Computed values

* Au12InSn2 (space group I4/m): r2SCAN heat of formation 0.0 eV atom⁻¹
* C10H8BrP3O2 (space group P21/m): HSE06+D3(BJ) (remark: doubtful: it includes the strain energy of another functional's geometry) heat of formation -0.1 eV atom⁻¹
* SrNi2GaAl (space group I-4m2): r2SCAN heat of formation -0.3 eV atom⁻¹
* NbMoSi2C4 (space group P3m1), P3m1 order with 20% unlike pairs: mBEEF (remark: doubtful: it includes the strain energy of another functional's geometry) heat of formation 0.1 eV atom⁻¹
* Fe3Zn (space group I4/mmm): vdW-DF-cx heat of formation 0.0 eV atom⁻¹
* Ba2Pd3P3 (space group Immm): r2SCAN heat of formation -0.9 eV atom⁻¹
* Ba2Ag4Sn3Pb (space group P-4m2): r2SCAN heat of formation -0.4 eV atom⁻¹
* Hf3TiBi2As2 (space group P3m1): optB88-vdW heat of formation -0.6 eV atom⁻¹
* Sc4CuO7 (space group C2/m): PBEsol heat of formation -3.0 eV atom⁻¹
* InSbSe (space group Cm): TM (remark: doubtful: it includes the strain energy of another functional's geometry) heat of formation -0.3 eV atom⁻¹
* Ag3TeSe4 (space group Pm-3m), C2/m order with 50% unlike pairs: mBEEF (remark: doubtful: it includes the strain energy of another functional's geometry) heat of formation 0.0 eV atom⁻¹
* RbAg3S2 (space group C2/m): PBEsol heat of formation -0.4 eV atom⁻¹
* AlB2N2Sb (space group P3m1): OFR2 (remark: doubtful: it includes the strain energy of another functional's geometry) heat of formation -0.1 eV atom⁻¹
* Pt2Ga5 (space group R-3m): BEEF-vdW (remark: doubtful: it includes the strain energy of another functional's geometry) heat of formation -0.4 eV atom⁻¹
* RbKSe5 (space group Cm): r2SCAN heat of formation -0.7 eV atom⁻¹
* CsScS2 (space group P63/mmc): WC (remark: doubtful: it includes the strain energy of another functional's geometry) heat of formation -2.0 eV atom⁻¹